* a-SiO₂ (4.1 OH/nm²), reaction [C4H9O3P]H* + Hf(OtBu)4 → [C4H9O3P]Hf(OtBu)3* + tBuOH (Hf(OtBu)4 = tetrakis(tert-butoxo)hafnium) at a full inhibitor layer of butylphosphonic acid (bound by BuPO3H2 + OH* → PC4H10O3* + H2O; 3.4 per nm²), less one molecule per cell,, in-plane cell area 1.45 nm², pressure of the gas 10 Pa: transition-state theory on ωB97M-V//r²SCAN+rVV10 (remark: not checked against measurements; a chelated product may be lower; an upper limit; one patch of a glass that a learned potential made; the slab has a lower form; with estimated vibrations) Arrhenius activation energy of desorption of the gaseous product (250 °C) 0.88 eV, log10 of the rate constant of desorption of the gaseous product in s⁻¹ (250 °C) 8.9